Simulation summary

We ran PBEsol on cuprite (Cu₂O) and found that its bulk modulus is 131 GPa. As measured, it has a bulk modulus of 110 GPa (cuprite, low-temperature limit).

When CoPt₇Ni₆ [C2/m, #12] is calculated with EAM (force field), the volume is 12.6 Å³ per atom.

We ran LDA on MgCdZn₂O₄ [Cm, #8] (remark: doubtful: it includes the strain energy of another functional's geometry) and found that its formation energy is -1.73 eV per atom.

When δ′-LiAl₃ [Pm-3m, #221] (uniaxial [111] strain of +0.75%) is calculated with CHGNet 0.3.0 (machine-learned potential), the volume is 16.4 Å³ per atom.